{"formula": "CaPb2Br6 (calcium lead bromide)", "sg": "R-3m, No. 166", "xc": "r2SCAN+rVV10", "heat of formation [eV/atom]": -1.65}
{"formula": "Al6P5As", "sg": "P-4m2", "case": "-1.6% uniaxial strain along [001]", "xc": "r2SCAN", "lowest Γ-point phonon frequency excluding acoustic modes (imaginary reported as negative) [1/cm]": 84.31, "average κL at room temperature [W/(m·K)]": 55.90, "κL (⊥ c, 300 K) [W/(m·K)]": 65.62, "lattice thermal conductivity in the c direction at room temperature [W/(m·K)]": 36.43, "directionally averaged lattice thermal conductivity at room temperature without isotope scattering [W/(m·K)]": 55.90}
{"formula": "Gd3CoSn", "sg": "Pm-3m", "xc": "optB86b-vdW+U", "theoretical band gap [eV]": 0.00}
{"formula": "MgYAuGa", "sg": "F-43m", "case": "+1% uniaxial strain along [110]", "xc": "LDA", "theoretical band gap [eV]": 0.00}